Formula, Space group, Case, Method, Remark, Result
β-Si3N4(0001) with OH at 6.0 × 10¹⁴ cm⁻² and NH at 6.0 × 10¹⁴ cm⁻², -, "ordered monolayer of the silanetriol C6H8O3Si (O-H* + R-Si(OH)3 → O-Si(OH)2R* + H2O, R = phenyl), 4 molecules per nm², 2 per cell", rev-vdW-DF2, this kind of calculation missed its lab check; the silanes aren't cross-linked, "film thickness from the topmost atom of the uncoated substrate to the topmost atom of the monolayer, ignoring hydrogen 5.5 Å"
ordered Hf0.5Zr0.5O2, "P21, No. 4", "C-for-Zr substitution (CZr), an ordered alloy", DD-RSH-CAM, a charge may not be stable, (0/+1) level relative to the valence band maximum 1.68 eV; (0/+1) level's depth below the conduction band minimum 5.06 eV; (-3/-2) level relative to the valence band maximum 5.78 eV; (-3/-2) level's depth below the conduction band minimum 0.96 eV
hafnon (HfSiO4), -, "N-for-O substitution (NO), charge 0, spin 1/2, about Cs symmetry, nucleus: N with 1 Si at 1.71 Å and 2 Hf at 2.16 to 2.27 Å, part of the defect and with the most spin", r²SCAN on HSE06 geometries, -, e²Qq/h (¹⁴N) 5.96 MHz; local spin population from Voronoi analysis 0.847 electrons
a-InGaZnO4 at a low density of 5.24 g/cm³, -, "Ga atom (neighbours O at 1.81, 1.85, 1.86 and 1.87 Å; nearest metal Zn at 2.99 Å; 2.36 Å from the defect) at interstitial H (charge +1; as a hydroxyl; nearest metals Ga at 2.4 Å, Zn at 2.4 Å, In at 3.1 Å, Ga at 3.3 Å and Ga at 3.3 Å)", LAK on r²SCAN geometries, such values missed their lab check; a learned potential made the glass, quadrupole interaction constant C_Q of the ⁷¹Ga nucleus -14.4 MHz; η_Q 0.75
single Bi atom on freestanding monolayer h-BN with a single B vacancy whose 3 rim atoms are exchanged for O, -, at the transition state for passing through, r²SCAN+rVV10, -, "out-of-plane distance from the center plane of the sheet 0.12 Å; q_Bader(Bi) 0.86 e; Hirshfeld atomic spin moment, Bi 0.66 μB; net magnetic moment (spin) 1 μB; distance of closest approach between Bi and B atoms 2.21 Å; distance of closest approach between Bi and O atoms 2.24 Å"
one scandium atom on an unsupported 1H-phase MoSe2 monolayer with one selenium vacancy on the upper side, -, at the transition state for passing through, r²SCAN+rVV10, -, "height above the mid-plane of the sheet 0.56 Å; q_Bader(Sc) 1.44 e; Hirshfeld atomic spin moment, Sc 0.21 μB; net magnetic moment (spin) 1 μB; distance of closest approach between Sc and Se atoms 2.48 Å; distance of closest approach between Sc and Mo atoms 2.50 Å"
nitrogen-on-oxygen substitutional defect in amorphous indium-gallium-zinc oxide (In:Ga:Zn molar ratio of 3:1:2), -, "at an O site originally bonded to Ga at 1.88 Å, Zn at 1.98 Å, In at 2.11 Å, In at 2.27 Å", HISS, "a learned potential made the glass; not checked against measurements, and a related check on crystals missed; one site in one model; may include the glass's own relaxation", (-1/+1) level's depth below the conduction band minimum 1.27 eV; (-1/+1) level relative to the valence band maximum 1.78 eV
ZnO, "P63mc, No. 186", "substitutional Se solute on the O site at the (0001) deformation fault (I2), charge 0", r²SCAN, -, "Bader charge on Se at the site closest to the fault plane -0.87 e; nearest-neighbor distance of Se on the site nearest the fault plane 2.331 Å; Bader charge on Se in the bulk-like region far from the fault -0.88 e; nearest-neighbor distance of Se far from the fault 2.331 Å; defect relaxation volume away from the fault, in the bulk-like region 15.3 Å^3"